Computed values

According to r²SCAN+rVV10, Ag substituting for In in free-standing monolayer InSe has a q at E_F = E_VBM + E_g/2 of 0.00 e. At the HSE06 level, an adatom of I on free-standing monolayer 2H-WS2 shows a q at E_F = E_VBM + E_g/2 of 0.00 e, a highest stable charge state of 0.00 e and a most negative stable charge state of -1 e. At the rev-vdW-DF2 level, free-standing 2H-MoS2 monolayer with an adsorbed Fe atom shows a q at E_F = E_VBM + E_g/2 of 0.00 e. At the rev-vdW-DF2 level, free-standing 2H-MoSe2 monolayer with an adsorbed Ti atom shows a q at E_F = E_VBM + E_g/2 of 0.00 e. According to rev-vdW-DF2, As on Se's site in free-standing monolayer 2H-WSe2 has a q at E_F = E_VBM + E_g/2 of -1 e. According to rev-vdW-DF2, interstitial Li inside the layer in free-standing monolayer 2H-MoTe2 has a q at E_F = E_VBM + E_g/2 of 0.00 e. At the HSE06 level, S-site Si in free-standing 1T-HfS2 single layer (remark: a further charge may be stable; a charge is only barely stable) shows a q at E_F = E_VBM + E_g/2 of 2 e, a highest stable charge state of 2 e and a most negative stable charge state of -2 e.